First-principles data

According to RS-DDH, monoclinic Hf$_{2}$La$_{2}$O$_{7}$ (C2/m) has a calculated energy gap of 6.51 eV. Measurements on Hf2La2O7 (Fd-3m) find a band gap of 5.6 eV (film, photoconductivity).